DFT results

* tetragonal Al3Gd2NaSi2O12 in I41/acd: DFT-r2SCAN mass density 5.19 g/cm³, energy above the lowest-energy combination of other phases 40 meV per atom, cohesive energy Ec 6.43 eV atom⁻¹
* Sc7VO12 in C2/c, (11-1) surface: DFT-r2SCAN surface energy γ 1.13 J/m²
* rhombohedral ruthenium silicide (Ru4Si7) in R3: DFT-r2SCAN mass density 6.24 g/cm³, energy above the lowest-energy combination of other phases 303 meV per atom, cohesive energy Ec 5.55 eV atom⁻¹, density of states at the Fermi level 0.35 per eV per atom
* trigonal gallium titanium oxide (GaTi36O18) in P-3m1: DFT-r2SCAN elongation of the equilibrium crystal shape 1, flatness of the minimum-surface-energy crystal shape 1.1, area fraction of the dominant facet family in the Wulff shape 55 %, mean surface energy of the equilibrium morphology 1.98 J/m², E_f of a 5 nm nanoparticle -1.741 eV atom⁻¹, sphericity Ψ of the equilibrium particle shape 0.88
* trigonal intermetallic RuPt2 in P-3m1: DFT-PBEsol volume per atom 14.5 Å³/atom
* rhombohedral thorium niobium carbide (ThNbC2) in R-3m: DFT-r2SCAN total magnetic moment per atom 0.00 μ_B/atom
* trigonal cobalt manganese vanadium nitride (CoMnV5N7) in P3m1, (01-17) surface plane: DFT-r2SCAN surface energy γ 2.50 J/m²
* tetragonal intermetallic ZrZnGa2 in P4/mmm: DFT-r2SCAN heat of formation -0.53 eV atom⁻¹
* trigonal beryllium aluminum oxide (Be15Al4O21) in P31m: DFT-HSE06 computed VBM–CBM gap 8.76 eV
* double perovskite ZrMgLa2O6(010) slab, against: GaAs: band alignment in G0W0 (on r2SCAN's bands) G0W0 conduction band offset relative to GaAs 3.98 eV, G0W0 valence band offset (hole barrier) from GaAs 1.70 eV, limiting band-offset barrier for carriers from GaAs (G₀W₀) 1.70 eV
* Sr2ScTaO6 in P21/c: DFT-r2SCAN mass density 6.30 g/cm³, energy above the lowest-energy combination of other phases -76 meV per atom, cohesive energy Ec 6.76 eV atom⁻¹
* cubic actinium palladium thorium sulfide (Ac3Pd12ThS16) in Fm-3: DFT-r2SCAN total magnetic moment per atom 0.00 μ_B/atom